crystal	symmetry	system	method	remark	result
Mn₄PN₅	C222	-	DFT (r2SCAN)	-	net spin moment 0.0 Bohr magnetons per atom
Ba₂Ag₅Zn₅	Amm2	-	DFT (r2SCAN)	-	calculated density 7.35 g cm⁻³; energy above the lowest-energy combination of other phases 5 meV per atom; cohesive energy 2.37 eV per atom; density of states at the Fermi level 0.48 per eV per atom
Ba2CuRuO6	I4/mmm	-	DFT (r2SCAN)	-	calculated density 6.77 g cm⁻³; energy above the lowest-energy combination of other phases 50 meV per atom; cohesive energy 5.00 eV per atom; density of states at the Fermi level 0.54 per eV per atom
Ag₂RuVO₆	R3̄	-	r²SCAN+U	-	theoretical min. direct gap 0.69 eV
Rb₃Co₂O₅	P1	-	r²SCAN+U	the magnetic order is undecided	largest atom-resolved magnetic moment 2.89 μB; saturation magnetization 0.07 T; magnetic energy difference ΔE = E_other − EFM (lowest-energy other order) -227 meV per magnetic atom
CsCuI₃	I4/mmm	-	DFT (r2SCAN)	-	formation energy -0.8 eV per atom
Li₃FeF₆	P3̄1c	-	r²SCAN+U	-	formation energy -2.9 eV per atom
MnIr2	Pnma	double counting: fixed, kelvin: 600	PBEsol+DMFT at 600 K with a fixed double counting, paramagnetic	-	paramagnetic DMFT band gap 0.0 eV; effective mass enhancement from dynamical mean-field theory 2.4; γ_DMFT per f.u. 20.6 mJ/(mol K²); maximum persistent local moment μ_loc (one Cartesian component, paramagnetic DMFT) 1.7 μB; largest single-axis instantaneous local moment from dynamical mean-field theory 2.68 μB
Fr2NbOF5	I4mm	-	r²SCAN+rVV10	-	formation energy -3.3 eV per atom
LiNbN₂	Cm	-	r²SCAN+rVV10	-	net spin moment 0.0 Bohr magnetons per atom
Ta₆SnSb	Pm3̄	-	DFT-PBE	-	calculated density 14.72 g cm⁻³; cohesive energy 6.90 eV per atom; density of states at the Fermi level 0.83 per eV per atom
RuSe₂O₆	Imm2	-	r²SCAN+rVV10	-	net spin moment 0.0 Bohr magnetons per atom
AgMnF₄	P1̄	-	r²SCAN+rVV10	the magnetic order is undecided	largest atom-resolved magnetic moment 3.22 μB; saturation magnetization 0.63 T; magnetic energy difference ΔE = E_other − EFM (lowest-energy other order) 0.0 meV per magnetic atom
La₂Hf₄O₁₁	Cm	-	DFT (r2SCAN)	-	energy above the lowest-energy combination of other phases 30 meV per atom
Na₂CdO₂	Pnma	-	DFT (r2SCAN)	-	calculated density 4.38 g cm⁻³; energy above the lowest-energy combination of other phases 19 meV per atom; cohesive energy 3.11 eV per atom
TcMnAs	P6̄2m	transition: Curie	r²SCAN linear response	-	Weiss constant θ from linear-response Jij 799 K; linear-response magnon bandwidth W 154 meV